First-principles data

compound & case & method & remark & E$_b$ (Marcus), hole capture, q = +1 [eV] \\
\hline
4H-SiC & H–Cl complex ($\mathrm{H_{i}}$–$\mathrm{Cl_{C}}$), k configuration on the C sublattice, M(q = +2) = 0 μ_B, M(q = +1) = 1 μ_B & DD-r2SCAN & such barriers missed their lab check, and real ones can be far lower & 1.21 \\